Al8Mo3 in C2/m, monoclinic, single Mo self-diffusion hop by the vacancy mechanism, 3.63 Å jump with fractional vector 0, -1, 0, from the 2a Mo site to an equivalent one, cell with β = 101° by RPBE + a wind-force scattering model (remark: the same calculation in r2SCAN missed its lab check; may be far off, as the crystal has few carriers; rough, as the atom's moment jumps along the path; rough, as its electronic state may switch along the path; not relaxed in its magnetic state; another atom leaves its site on the way; its sign is often wrong in transition metals) => electron-wind coefficient K, the wind's effective charge times the resistivity (negative if pushed along the electron flow) (current along the jump) 3068 μΩ cm